Simulation summary

double perovskite Ba2ZnWO6; PBEsol; Poisson's ratio (Hill average) 0.309; longitudinal speed of sound in a polycrystal 5.401 km/s; transverse speed of sound in a polycrystal 2.839 km/s; elastic Debye temperature 399.6 K
Cs2CaCdBr6 [Fm-3m]; PBEsol; Poisson's ratio (Hill average) 0.295; longitudinal speed of sound in a polycrystal 3.108 km/s; transverse speed of sound in a polycrystal 1.675 km/s; elastic Debye temperature 171.1 K
cubic ordered Ta0.5Nb0.5Cr2 [F-43m]; PBEsol; Poisson's ratio (Hill average) 0.364; longitudinal speed of sound in a polycrystal 5.993 km/s; transverse speed of sound in a polycrystal 2.772 km/s; elastic Debye temperature 390.7 K
W6AlGe [Pm-3]; HSE06; Poisson's ratio (Hill average) 0.268; longitudinal speed of sound in a polycrystal 5.482 km/s; transverse speed of sound in a polycrystal 3.087 km/s; elastic Debye temperature 412.6 K
orthorhombic NbAu2 [Immm]; PBEsol; Poisson's ratio (Hill average) 0.356; longitudinal speed of sound in a polycrystal 4.249 km/s; transverse speed of sound in a polycrystal 2.010 km/s; elastic Debye temperature 262.7 K
half-Heusler HfCoBi; LDA; Poisson's ratio (Hill average) 0.280; longitudinal speed of sound in a polycrystal 4.353 km/s; transverse speed of sound in a polycrystal 2.408 km/s; elastic Debye temperature 302.1 K
cubic Ra2TlTaO6 [Fm-3m]; PBEsol; Poisson's ratio (Hill average) 0.300; longitudinal speed of sound in a polycrystal 4.684 km/s; transverse speed of sound in a polycrystal 2.503 km/s; elastic Debye temperature 335.9 K
antiperovskite Cr3GaN [Pm-3m]; PBEsol; Poisson's ratio (Hill average) 0.296; longitudinal speed of sound in a polycrystal 7.597 km/s; transverse speed of sound in a polycrystal 4.087 km/s; elastic Debye temperature 615.0 K